Formula & Symmetry & Functional & Incompressibility [GPa] & experiment \\
\hline
W$_{2}$Lu$_{5}$N$_{5}$ & No. 139 & DFT (r2SCAN) & 203 & - \\
Zr$_{4}$ZnN$_{3}$ & No. 194 & DFT (r2SCAN) & 180 & - \\
LaIrO3 & Pnma & DFT (r2SCAN) & 202 & - \\
Pt$_{5}$Ni$_{21}$Ta$_{5}$Te$_{10}$ & No. 79 & DFT (r2SCAN) & 70 & - \\
pyroxmangite (MnSiO3) & P-1 & r²SCAN+U & 99 & MnSiO3 (clinopyroxene P21/c): bulk modulus = 102 GPa \\
WTaRu$_{2}$O$_{8}$ & No. 44 & DFT (r2SCAN) & 254 & - \\
AlPt$_{4}$ & No. 87 & DFT (r2SCAN) & 244 & - \\
Mo$_{4}$Nb$_{2}$Hf$_{26}$C$_{19}$N$_{13}$ & No. 123 & DFT (r2SCAN) & 261 & - \\
LiVO$_{4}$H$_{2}$ & No. 4 & DFT (r2SCAN) & 23 & - \\
TaNi4IrCuTe2 & C2/m & DFT (r2SCAN) & 115 & - \\
UWC2 & Pnma & DFT (r2SCAN) & 254 & - \\
Sc3GeN2 & P63/mmc & DFT (r2SCAN) & 150 & - \\
Sn$_{2}$HgMgAs$_{4}$ & No. 82 & r²SCAN+rVV10 & 56 & - \\
In$_{5}$N$_{4}$ & No. 160 & r²SCAN+rVV10 & 118 & - \\
Hf2Ge2PS & P4/nmm & DFT (r2SCAN) & 132 & - \\
Ga$_{7}$Ni$_{8}$Mn & No. 47 & DFT (r2SCAN) & 172 & - \\